Simulation summary

Crystal  Symmetry  Case  Functional  Remark  Result
(Ca, W)-codoped t-HfO$_2$ (P42/nmc) with dopants on 6.25% and 6.25% of cation sites, respectively  -  stress-free, one quasi-random Hf28Ca2W2O64 cell  r2SCAN+rVV10  this method missed its lab check; the tetragonal cell is distorted, and is tetragonal only on average  energy relative to the polar o-phase (Pca2_1) 23.5 meV per formula unit
SiH$_3$CH$_3$* → SiH$_2$CH$_3$* + H* on the Si-terminated tetragonal MoSi$_2$(112) surface with 1.8 C$_6$H$_6$/nm² preadsorbed  -  1.65 nm² cell  harmonic transition-state theory on RPBE//rev-vdW-DF2  the reactant is unbound in this method, so this means little  lg(k$_{fwd}$/s⁻¹) at 200 °C 4.3; lg(k$_{fwd}$/s⁻¹) at 300 °C 5.6; lg(k$_{fwd}$/s⁻¹) at 400 °C 6.5
the aqueous cleavage of the Si-F bond of Si(OH)3-F by water  -  2 further explicit waters, in pure water, an alternative to the lowest path found, associative path  ωB97M-V/SMD//B3LYP-D4  this method missed its lab check  maximum Gibbs energy rise from the reactants or any minimum to a later transition state at 25 °C 83.3 kJ/mol
Cu substituting for Ni at the Σ7 (321)[-111] symmetric tilt grain boundary in CsCl-type NiAl  -  1.09 solute atoms per nm²  LAK + Landauer transport  the same calculation in r2SCAN missed its lab check on pure metals' clean boundaries; may not be converged  excess specific resistance relative to the clean boundary 0.019 fΩ m²; ASR (area-specific resistance) 0.810 fΩ m²; R̄ 45.8 %; area-normalised Landauer conductance, G/A 0.5653 ×10¹⁵ S/m²
hydroxylated α-Al$_2$O$_3$(0001) surface with 15.3 bridging OH groups per nm²  -  band of the umbrella of CH3 bonded to Si (3 modes per cell) at the reacting site before the step O-SiMe3* + AlMe3 → O-AlMe2* + SiMe4 (earlier: SiMe3(NMe2) binds at O-H and loses NMe2 as HNMe2), 1.4 nm² cell  r2SCAN+rVV10  not checked against measurements  integrated IR absorption intensity per cell, polarised along the surface normal 31 km/mol
the gas-phase dissociative ionization e⁻ + MoCl5(py) → MoCl5⁺ + pyridine + 2 e⁻  -  py: pyridine  B2GP-PLYP-D3(BJ)//ωB97X-D3(BJ)  not checked against measurements  thermochemical threshold at 0 K 10.12 eV
H at an interstitial site in amorphous In-Ga oxide (In:Ga = 1:2 at. ratio)  -  180-atom sample no. 8, Fermi level at the conduction band minimum, against ½H2  HISS  a learned potential made the glass; not checked against measurements; includes a lasting rearrangement of the glass  lowest formation energy over all sites for a hydroxyl next to two trapped electrons at charge -1 -0.35 eV
gas-phase ligand exchange between Ta(CH$_3$)$_3$I$_2$ and Al(CH$_3$)$_3$ to form Ta(CH$_3$)$_4$I and Al(CH$_3$)$_2$I  -  -  transition-state theory with Eckart tunneling on r2SCAN-D4//ωB97X-D3(BJ)  not checked against measurements; a lower saddle may exist; overstated, as the saddle lies below the reactants  log₁₀ of the second-order rate constant (cm³ molecule⁻¹ s⁻¹) in the infinite-pressure limit at 100 °C -15.1; log₁₀ of the second-order rate constant (cm³ molecule⁻¹ s⁻¹) in the infinite-pressure limit at 200 °C -15.1; log₁₀ of the second-order rate constant (cm³ molecule⁻¹ s⁻¹) in the infinite-pressure limit at 300 °C -15.1; log₁₀ of the second-order rate constant (cm³ molecule⁻¹ s⁻¹) in the infinite-pressure limit at 400 °C -15.0
Ag  Fm$\bar{3}$m, no. 225  in shear on (001) along [110], other stresses relaxed  DFT-PBEsol  -  τ$_{true}$ at shear strain γ = 1.4% 0.71 GPa; τ$_{true}$ at shear strain γ = 3.5% 1.75 GPa; τ$_{true}$ at shear strain γ = 7% 3.31 GPa; τ$_{true}$ at shear strain γ = 10.5% 4.43 GPa
HfSiO4  I41/amd  F on O's site next to a vacancy of O, charge -2, spin 1/2, about Cs symmetry, nucleus: Hf with 7 O at 2.20 to 2.72 Å and 1 Si at 2.51 Å, with the most spin  DFT-HSE06  -  site spin magnetisation (Voronoi-cell integration) 0.446 electrons; PAW-sphere s spin population of the atom 0.002 electrons; atomic p spin population ρ$_p$ (PAW sphere) 0.006 electrons; d-projected spin magnetization within the atom's PAW sphere 0.353 electrons
atomic Rh adsorbed on RhSi(011) (MnP-type, indexed with b < a < c, Si termination) pre-dosed to 7.6 Cl per nm²  -  1.58 nm² cell  RPBE//rev-vdW-DF2  the same calculation in rev-vdW-DF2 missed its lab check on clean surfaces; the surface itself rearranges  formation energy with solid elemental Rh as reference 0.08 eV; ΔE$_{ads}$ relative to the clean surface (positive = weaker adsorption) -0.45 eV
bare Ir(111) surface  -  C atom (bonded to H and 2 C, and to Ir of the surface; C-C 1.48 to 1.51 Å, C-surface Ir 2.10 Å; one of 2 alike) of intact adsorbed (1,3-cyclohexadiene)(methylcyclopentadienyl)iridium, coverage 0.98 per nm²  r2SCAN+rVV10  partly dissociated, with a bond stretched by over 18%  d_C-H 1.09 angstrom; height above the topmost non-hydrogen atom of the adsorbate-free surface 2.1 angstrom
CH$_3$OH* decomposition to CH$_2$OH* and H* on the (0001) face of ruthenium carrying 2.5 acetylacetonate groups per square nanometer  -  1.59 nm² cell, acac: acetylacetonate  r2SCAN+rVV10//rev-vdW-DF2  not checked against measurements  reaction energy with each species adsorbed separately 0.02 eV
the reaction SiH2I2* → SiH2I* + I* on Si-terminated tetragonal WSi2(112) precovered with 4.0 N(CH3)2 per nm²  -  1.24 nm² cell  RPBE//rev-vdW-DF2  the barrier may be too high, as the path starts above the reactants' lowest state; the saddle has no imaginary mode on a rigid slab; the layer rearranges into a higher form than its reference, and a lower one may exist; the reactant is unbound in this method, so this means little  barrier height from the adsorbed reactant to the transition state 2.18 eV
wurtzite ZnO with Sc on 8.33% of the cation sites and compensating vacancies on 4.17% of the cation sites  -  stress-free, one quasi-random Zn42Sc4O48 cell, single domain  r2SCAN+rVV10  not checked against measurements; functionals disagree widely  piezoelectric stress coefficient e$_{33}$ 1.86 C/m²
the reaction HCl* → Cl* + H* on Si/Ti-terminated C54-TiSi2(131) (axes a < b < c)  -  -  harmonic transition-state theory on optB88-vdW//rev-vdW-DF2  the same calculation in rev-vdW-DF2 missed its lab check on barriers; no saddle, as the path falls straight to the products; a reactant or product has no intact minimum  log10 of the reverse rate constant in s⁻¹ at 300 °C, per site at unit coverages -5.0
Pca2₁ HfO$_2$ with 12.5% Ti on the cation sites  -  (001) film at +2% biaxial strain, one quasi-random Hf28Ti4O64 cell, uniform polarization reversal with the polar and spacer layers swapping roles  DFT-PBEsol  the same calculation in r2SCAN+rVV10 missed its lab check; real films switch at far lower fields  theoretical intrinsic coercivity from the steepest slope of the polarization-reversal path, forward 33.5 MV/cm; backward intrinsic coercive field (maximum-slope estimate from the switching path) 29.6 MV/cm
F-modified Ge(100) (12.5 F atoms/nm² added to the clean p(2×2) buckled-dimer surface)  -  recoil ejection of F from the surface, kick along the outward normal to the F atom, which has 1 F-Ge bond to the surface and is outermost, 1.28 nm² cell at 0 K  RPBE on r2SCAN geometries  the same calculation in r2SCAN missed its lab check on differences between elements' cohesive energies  single-point removal energy of neutral F with no geometry optimization 4.62 eV
monoclinic Ga$_2$O$_3$  -  hydrogen at an interstitial site adjacent to interstitial oxygen, net spin 1 μB at charge 0 and 0 μB at charge -1, in a metastable form at charge -1  DD-r2SCAN  one charge is never the lowest (negative U); the host also self-traps holes; such barriers missed their lab check, and real ones can be far lower  hole capture barrier from Marcus theory (initial charge state -1) 0.17 eV
a-InGaZnO$_4$ cooled at a rate of 270 × 10¹² K/s  -  H atom (neighbours Zn at 1.69 Å (which has 4 O), In at 1.94 Å (5 O); nearest O at 2.39 and 2.48 Å) at an O vacancy with one H 3.0 Å away (charge 0; as H on metal; the missing O was bonded to 1 In, 1 Ga and 1 Zn; the metals nearest to the vacant site are Zn at 1.7 Å, In at 2.1 Å, Ga at 2.5 Å, Zn at 3.2 Å and Zn at 3.5 Å)  LAK on r2SCAN geometries  not checked against measurements; a learned potential made the glass; this form is never the stable one in HSE06  ¹H isotropic hyperfine parameter a 8.5 MHz; ¹H HFCC (smallest-magnitude principal component) 7.6 MHz; ¹H hyperfine interaction along the principal axis of second-strongest coupling 7.7 MHz; largest-magnitude principal value of the ¹H hyperfine tensor 10.2 MHz
4H-CSi  -  chlorine replacing carbon adjacent to scandium replacing silicon, 4H polytype, charge -2, on the C site with 4 Si at 1.88 to 1.90 Å and the Si site with 4 C at 1.88 to 1.89 Å, atom: Si with 3 C at 1.85 to 1.86 Å and 3 Si at 2.43 to 2.51 Å, 2.6 Å from the defect  DFT-r2SCAN  -  net Bader charge on Si in the ground state 1.85 e; change in Si Bader charge relative to the perfect crystal -0.88 e
V(110)–Ir(111) contact (bcc V, fcc Ir)  -  listed from the bottom up, matched at 15:14 surface cells, strained by up to 1.8%, close-packed rows parallel  PBEsol + Landauer transport  the same calculation in r2SCAN missed its lab check; an idealized interface; its magnetic state is unsure  RA_↑ 1.38 fΩ m²; AR_↓ 1.38 fΩ m²
gaseous Mo(NMe2)3  -  name: tris(dimethylamido)molybdenum  binary-encounter-Bethe (BEB) theory on G0W0 levels//ωB97X-D3(BJ)  not checked against measurements  peak total electron-impact ionisation cross-section 33.8 Å²; energy of the electron-impact ionisation cross-section maximum 71 eV
diffusion of the pair of substitutional Cl and a vacancy on Al sites in bulk Al3Sc  -  -  RPBE  the same calculation in r2SCAN missed its lab check  barrier to migration 1.41 eV
β-ZrF$_4$($\bar{1}$11) slab  -  ligand transfer F* + B(CH3)3 → CH3* + BF(CH3)2, which hands CH3 to a top Zr atom (originally bonded to 6 F), 1.80 nm² cell  r2SCAN+rVV10  this method missed its lab check on barriers; a lower path may exist  activation energy from the adsorbed state 0.97 eV; transition-state energy vs. reactants at infinite separation 0.61 eV; backward barrier from the adsorbed product state 0.26 eV; E$_a$,overall (largest rise from any state to a later one, incl. desorption) 1.21 eV
amorphous HfO2 between Pt(111) electrodes  -  Pt atom (bonded to 1 N at 1.96 Å, 7 Pt at 2.71 to 2.83 Å and 1 Hf at 3.50 Å; bonded to the added N; in the electrode's outer plane) at interstitial N (0.9 Å outside the electrode's outer plane) in a stack  LAK ΔSCF on r2SCAN geometries  atoms' shifts narrowly missed their lab check; one small model of the interface; the stack has a lower, rebuilt form  Pt 4f XPS peak shift on the binding-energy scale, measured from the mean position inside the defect-free electrode 0.62 eV
amorphous oxide with a metal composition of In:Ga:Zn = 3:2:1  -  O atom (bonded to 2 In and 2 Ga; 3.54 Å from the defect) at an O vacancy holding two H (charge 0; as two H on metals; the missing O was bonded to 1 In and 2 Ga; nearest metals Ga at 2.1 Å, In at 2.1 Å, Ga at 2.4 Å, Ga at 3.2 Å and In at 3.7 Å)  DFT-r2SCAN  not checked against measurements; a learned potential made the glass; with the core hole its sign may differ  O 1s XPS binding energy shift (initial-state approximation) referenced to the mean of all O sites in the defect-free film 0.55 eV; initial-state ΔBE(O 1s) vs. the same atom without the defect 0.08 eV
cubic BN  -  silicon replacing boron adjacent to silicon replacing boron, charge +1, spin 1/2, about C2v symmetry, nucleus: B with 4 N at 1.53 to 1.58 Å, 2.55 Å from the atom with the most spin, mean of 2 alike  r2SCAN on HSE06 geometries  in a test radical the isotropic part was over 25% off the all-electron value  isotropic component of the boron-11 hyperfine interaction 7.34 MHz; ¹¹B anisotropic hyperfine constant b (A∥ = a + 2b) 1.32 MHz
V_In centre in the near-interface region of Al$_2$O$_3$ on cation-terminated In$_{0.5}$Ga$_{0.5}$As(001)  -  6.4 Å into the In0.5Ga0.5As from interface 2, the lower cation-terminated (001) face of In0.5Ga0.5As against Al2O3, at a site bonded to 4 As, Fermi level at the VBM of In0.5Ga0.5As, against tetragonal In  DFT-r2SCAN  one site in one model; not checked against measurements  E^f (q = -1) 3.56 eV; E^f (q = -2) 3.71 eV; E^f (q = -3) 4.24 eV
reaction of GeCl$_3$F with HF to form GeCl$_2$F$_2$ and HCl in the gas phase  -  -  ωB97M-V//ωB97X-D3(BJ)  this method missed its lab check on activation energies  enthalpy of the singlet transition state relative to the separated reactants at 298 K 95.4 kJ/mol
V_P near the interface of Al$_2$O$_3$ with the In-terminated (001) face of InP  -  8.0 Å into the InP from interface 1, the upper cation-terminated (001) face of InP against Al2O3, at a site bonded to 4 In  DFT-HSE06  one site in one model; this method missed its lab check  disproportionation energy U_eff for 2 D^q → D^(q+1) + D^(q−1), q = 0 -0.13 eV
wurtzite GaN  -  iron replacing gallium adjacent to tin replacing gallium, charge 0, spin 2, about Cs symmetry, nucleus: Fe with 4 N at 2.00 to 2.10 Å, part of the defect and with the most spin  PBEsol on HSE06 geometries  transition-metal guests' couplings missed their lab check; the orbital term is left out, and may be large  A$_{iso}$(⁵⁷Fe) -10.4 MHz; anisotropic ⁵⁷Fe hyperfine coupling constant b (A∥ = a + 2b) 4.55 MHz